Computed values

trigonal CaBi₂O₆ [P-31m] by hybrid DFT (HSE06) (remark: doubtful: two programs disagree under PBEsol) => calculated minimum direct energy gap 3.021 eV
orthorhombic Ga₄AlAs₂Sb₃ [Imm2], +2% isotropic strain within the (100) plane by hybrid DFT (HSE06) => calculated minimum direct energy gap 0.544 eV, strain energy E_s 8.404 meV per atom, average in-plane normal stress (+ tensile, − compressive) 2.554 GPa
monoclinic ordered Sn₀.₅Si₀.₅O₂ [Cc] by DFT-PBEsol => calculated minimum direct energy gap 3.260 eV
In2Ga3As5 [Imm2], +1% biaxial strain in the (001) plane by evGW0@r²SCAN => calculated minimum direct energy gap 0.781 eV [observed: Ga0.6In0.4As (alloy, F-43m): band gap 0.9 eV (polycrystal, direct, n-type, extrapolated to 0 K, optical absorption)]